We ran HSE06-D3(BJ)//r2SCAN+rVV10 on the etch step (*Si)2SiBr2 + F(g) → (*Si)SiBr2F + *Si• (F• breaking the Si-Si back bond; once the site has reacted with 1 Br2) on Si(100)-(2×1):Br with one Br on each dimer atom (1.18 nm² cell) (remark: not checked against measurements; includes the strain of a crowded layer; one ligand starts as a bridge to another atom; other bonds change too) and found that its lowest reaction energy found among the sites, separated reactants to product is -4.40 eV.